First-principles data

* N diffusion along the coincidence interface of Rh(111) with Ti-terminated TiN(111), matched at 16:13 surface cells, rotated by 13.9°, TiN strained by -0.4% and -0.4%: RPBE (remark: the same calculation in r2SCAN missed its lab check; an idealized interface) energy of the substitutional N above the most stable state of N there 1.12 eV, energy of the interstitial N above the most stable state of N there 0.00 eV
* diffusion of N along the (11-21)[1-100] symmetric tilt GB in hcp Ru: RPBE (remark: the same calculation in r2SCAN missed its lab check) energy of the substitutional N above the most stable state of N there 0.82 eV, energy of the interstitial N above the most stable state of N there 0.00 eV